First-principles data

compound & space group & system & observed & theory & remark & result \\
\hline
monoclinic Ca$_{2}$CoTeO$_{6}$ & No. 14 & - & - & SevenNet-0 (machine-learned potential) & - & shear modulus (Hill average) 48.94 GPa; Young's modulus (Hill average) 129.9 GPa; Poisson's ratio (Hill average) 0.327; longitudinal speed of sound in a polycrystal 6.207 km/s; transverse speed of sound in a polycrystal 3.144 km/s; elastic Debye temperature 456.2 K \\
Rb2CrH5 & P4/mmm & neutral Rb vacancy, 32-atom cell & - & PBEsol+DMFT & not the ground state & largest lasting moment of a d shell in the paramagnet 3.209 μB; largest instantaneous moment of a d shell 3.403 μB \\
Mg2Cd3Te5 & Imm2 & (100) surface, 4.6 Å film & - & TM & - & ionization energy 5.7 eV \\
cubic RuPdGa$_{2}$(110) surface & No. 225 & 10.7 Å film & - & BEEF-vdW & - & work function 5.0 eV \\
monoclinic BaSrCrO$_{4}$(110) surface & No. 11 & 8.0 Å film & - & PBEsol & - & surface energy 0.6 J/m2 \\
orthorhombic MnAl$_{6}$ & - & silver at the aluminum position (site 2 of 3), 1 in 24 & - & HISS & - & density of states within about 0.4 eV of the Fermi level 0.200 states/eV per atom \\
Sc3MnNi2 & P4/mmm & - & - & r2SCAN & - & volume 17 Å³/atom \\
Ag2TeCl6 & R-3 & - & - & r²SCAN+D3(BJ) & - & calculated band gap 2.7 eV \\
In2Ga3PAs4 & Cm & Al substituting for In (next to 3 As and 1 P), 1 in 6 & - & WC & - & calculated widest gap near the Fermi level 0.371 eV; calculated gap between filled and empty levels 0.371 eV \\
Nb3Si2 & P4/mbm & Fe substituting for Nb (4-fold site), 16.7% Fe & - & BEEF-vdW & - & density of states within about 0.4 eV of the Fermi level 0.636 states/eV per atom; spin polarisation near the Fermi level -11.36 %; net spin moment of the cell 2.193 μB; largest spin moment on one atom 2.165 μB \\
1T-PdTe$_{2}$ & - & nitrogen at the tellurium position, 1 in 18 & - & PBEsol & - & substitution energy 4.0 eV \\
orthorhombic BaCu$_{3}$O$_{4}$ & No. 65 & bismuth at the copper position (site 1 of 2), 8.33% Bi & - & PBEsol & - & lattice constant a 5.557 Å; lattice constant b 10.99 Å; lattice constant c 3.941 Å; mean distance from the doped site to its 4 nearest neighbours 2.217 Å; change in volume per atom 2.307 % \\
monoclinic Cd$_{4}$TeSe$_{2}$S & No. 6 & - & - & PBEsol & - & mean electron mass 0.06 m_e \\
CsBi2F7 & - & (100) film, about 7 Å thick (on the ordered crystal's own axes), with Br for the outermost F & - & HSEsol & - & electron affinity 3.5 eV \\
In$_6$Cu$_4$IrCo & C2/m, No. 12 & - & - & r2SCAN & - & density 10.17 g/cm³; mean distance to the nearest neighbour 2.711 Å; lattice constant a 13.54 Å; lattice constant b 4.507 Å; lattice constant c 7.813 Å; β of the conventional cell 125.2 ° \\
triclinic ordered Bi$_{2}$S$_{0.5}$Te$_{2.5}$ & No. 1 & cadmium at the bismuth position (site 4 of 4), 1 in 12 & - & MACE-MPA-0+D3(BJ) (machine-learned potential) & - & substitution energy 0.1 eV \\
tetragonal Ni$_{3}$PtSi$_{4}$Ge$_{4}$ & No. 139 & - & - & PBEsol & - & energy of formation -0.4 eV/atom \\
rhombohedral Cs$_{5}$CuSb$_{2}$ & No. 166 & neutral antimony monovacancy, 32-atom cell & - & PBEsol & doubtful & net spin moment of the cell 0.257 μB; largest spin moment on one atom 0.018 μB \\
tetragonal Ag$_{2}$CuSbSe$_{4}$ & No. 121 & magnesium at the silver position, 1 in 8 & - & PET-MAD-S 1.6 (machine-learned potential) & - & substitution energy -2.2 eV \\
tetragonal BaSr$_{2}$Sc$_{2}$O$_{6}$(101) surface & No. 139 & 12.0 Å film & - & HSEsol & - & electron affinity 1.4 eV \\
monoclinic Co$_{3}$PdNi$_{6}$(010) surface & No. 11 & 7.0 Å film & - & HISS & - & net moment 1.2 μB/atom \\
orthorhombic Mo$_{3}$Rh$_{5}$ & No. 38 & neutral rhodium antisite on the molybdenum site (site 3 of 3), 32-atom cell, Rh-rich & - & SevenNet-l3i5 (machine-learned potential) & - & defect formation energy -0.3 eV \\
trigonal ordered NbSe$_{1.75}$S$_{0.25}$ & No. 156 & - & - & r²SCAN-L & doubtful: it includes the strain energy of another functional's geometry & energy of formation -0.9 eV/atom \\
LiTlCl4 & C2/m & neutral Cl vacancy (next to 2 Li and 1 Tl), 36-atom cell, from the pure elements & - & rVV10 & - & defect formation energy 1.5 eV \\
tetragonal Co$_{5}$Ni$_{4}$ & No. 139 & iron at the cobalt position (next to 8 Co and 4 Ni), 1 in 15 & - & PBEsol & - & lattice constant a 7.348 Å; lattice constant c 3.471 Å; mean distance from the doped site to its 12 nearest neighbours 2.451 Å; change in volume per atom 0.315 % \\
monoclinic Ca$_{2}$MgWO$_{6}$(010) surface & No. 14 & 5.6 Å film & - & GAM & - & calculated band gap 3.0 eV \\
YScS3 & Cmcm & - & YScS3 (orthorhombic, Pna21): density 3.63 g/cm³ (single crystal, X-ray density) & r2SCAN & - & density 3.686 g/cm³; mean distance to the nearest neighbour 2.588 Å; lattice constant a 3.721 Å; lattice constant b 12.12 Å; lattice constant c 9.196 Å; mean distance from Sc to its 6 nearest neighbours 2.573 Å \\
SiGe7 & Cm & - & - & PBEsol & - & volume 22 Å³/atom \\
Ir3Zn7 & C2/m & (100) surface, 6.7 Å film & - & r²SCAN+SOC & - & work function 4.8 eV \\
tetragonal Pt$_{8}$Cu & No. 139 & - & - & AM05 & doubtful: it includes the strain energy of another functional's geometry & energy of formation 0.0 eV/atom \\
L12 NbRh$_{3}$(311) surface & - & 3.5 Å film & - & LDA & - & density of states within about 0.2 eV of the Fermi level 1.542 states/eV per atom \\
HfGa2-type TiAl$_{2}$ & - & magnesium at the aluminum position (next to 8 Al and 4 Ti), 1 in 16 & - & r2SCAN & - & density of states within about 0.4 eV of the Fermi level 0.427 states/eV per atom \\